Computed values

CsCuO (#63); DFT-PBE; ρ 4.29 g cm⁻³; E_hull (compound itself excluded from the hull) -64 meV atom⁻¹; cohesive energy (E_coh) 3.42 eV/atom
B2CaO6Sn (#167); DFT-r2SCAN; ρ 4.14 g cm⁻³; E_hull (compound itself excluded from the hull) 9 meV atom⁻¹; cohesive energy (E_coh) 6.10 eV/atom; vs measured: B2CaO6Sn (nordenskiöldine, R-3): density 4.2 g/cm³
LaPtSb (#186); DFT-PBE; V/N 25.6 A^3/atom
cobalt hydroxyarsenate (Co2(AsO4)(OH)) (#9); r2SCAN+U; largest altermagnetic band splitting 0.18 eV; average altermagnetic spin splitting 0.043 eV; energy of the lowest non-altermagnetic order relative to the lowest altermagnetic order 2.1 meV per magnetic atom
CdFeVO5 (C2/c); r2SCAN+U; formation enthalpy -1.90 eV/atom
rubidium hydrogen sulfate (RbHSO4) (#1); rev-vdW-DF2; calculated band gap 5.38 eV
Y3Mg13 (Im-3m); DFT-PBE; formation enthalpy -0.04 eV/atom
dizirconium carbide (Zr2C) (#164); rev-vdW-DF2; V/N 17.1 A^3/atom